When amorphous Ni50Zr50 with one Zr atom replaced by Li (mean over sites) is calculated with RPBE on r2SCAN geometries (remark: not checked against measurements; a learned potential made the glass; only 2 sites gave a value), the E_sub (vs. bulk Li and bulk Zr) is 0.66 eV. We ran LAK on r2SCAN geometries on a Zn atom (bonded to 4 O; 3.34 Å from the defect) at an O vacancy (charge +2; the missing O was bonded to 1 Ga and 2 Zn; nearest metals Zn at 2.3 Å, Zn at 2.4 Å, Zn at 2.9 Å, Ga at 3.0 Å and Ga at 3.1 Å) in non-crystalline In–Ga–Zn oxide with [In]:[Ga]:[Zn] = 1:3:6 (remark: such values missed their lab check; a learned potential made the glass; includes a lasting rearrangement of the glass; the sign means little, as η is near 1) and found that its nuclear quadrupole coupling constant C_Q of ⁶⁷Zn is 10.3 MHz. We ran B2GP-PLYP-D3(BJ)//ωB97X-D3(BJ) on the gas-phase dissociative ionization e⁻ + ZrCl3(hfac) → ZrCl3⁺ + hfac + 2 e⁻ (hfac: hexafluoroacetylacetonato) (remark: not checked against measurements) and found that its 0 K thermochemical limit for the reaction is 13.19 eV. We ran DFT (r2SCAN) on a free-standing 2.2 nm thick (0001) film of NbSi2 (space group P6222) (10 atomic layers, 300 K, current along [10-10]) (remark: not checked against measurements) and found that its width-normalized ballistic conductance is 9.24 G₀/nm, its ballistic conductance per unit cross-sectional area is 0.326 ×10¹⁵ S/m², its specific ballistic conductance (G/A) divided by its bulk value is 0.947 and its fraction of bulk conductivity at the same constant scattering time is 0.660. We ran r2SCAN with half a core hole on an O atom (neighbours In at 2.06 Å (which has 5 O), In at 2.07 Å (6 O), In at 2.14 Å (6 O)) in non-crystalline In–Ga–Zn oxide with [In]:[Ga]:[Zn] = 3:2:1 (defect-free, quenched sample 5, 1 eV broadening, energy scale calibrated to ZnO's measured peak) (remark: not checked against measurements; a learned potential made the glass) and found that its X-ray absorption cross-section σ at O K-edge peak 1 of 3 is 1.08 Mb, its O K-edge XAS peak cross-section (peak 2 of 3) is 0.90 Mb and its O K-edge XANES peak cross-section (peak 3 of 3) is 0.76 Mb. We ran HISS on a nitrogen dangling bond with two Si neighbours and one Ga neighbour plus an added F atom, near the interface of Si3N4 grown on the polar faces of GaN (1.4 Å into the amorphous Si3N4 from interface 1, the Ga face, (0001), of GaN against Si3N4) (remark: one site in one model; the carrier is trapped on other atoms nearby; the site was built around H, so may be tight; a lower structure may be missing; not checked against measurements) and found that its binding energy of F relative to a free F atom (positive if bound), charge state 0 before and after binding is 1.47 eV and its F binding energy Eb (free-atom reference, EF at the GaN VBM, positive = bound) is 1.47 eV. We ran optB88-vdW//rev-vdW-DF2 on CH3OH* dissociation to CH2OH* + H* on the RuAl(110) surface exposing both Al and Ru (remark: not checked against measurements) and found that its ΔE_rxn (species adsorbed separately) is -0.08 eV. We ran DFT (r2SCAN) on an O atom (bonded to 1 Ga and 2 Zn; 3.51 Å from the defect) at interstitial H (charge -1; as H on metal; nearest metals Ga at 1.6 Å, Zn at 2.5 Å, Zn at 3.0 Å, Zn at 3.1 Å and Zn at 3.2 Å) in amorphous Ga-Zn oxide (Ga:Zn = 2:1) (remark: such values missed their lab check; a learned potential made the glass; usually not the lowest form at this charge) and found that its C_Q(¹⁷O) is 3.70 MHz and its asymmetry parameter of the nuclear quadrupole interaction is 0.73.